{"compound": "calcium bromide chloride (CaBrCl)", "space_group": "P2/m, no. 10", "method": "r2SCAN", "minimum nearest-neighbour distance [Å]": 2.745}